First-principles data

When a free-standing (001) film of 6 cation layers cut from polar orthorhombic (Pca21) HfO2 (polar axis c, 1×2 cell, with 2 × (OH⁻ added on the positive face and H⁺ added on the negative face), doped with 1 Si for Hf per 52 Å² cell, dopants in the outermost cation layer at the polarization's negative face) is calculated with LDA on r²SCAN+rVV10 geometries (remark: not checked against measurements; includes a lasting rearrangement of the host), the Si solution energy E_sol (α-cristobalite as source, monoclinic HfO2 as by-product) is -0.803 eV per Si.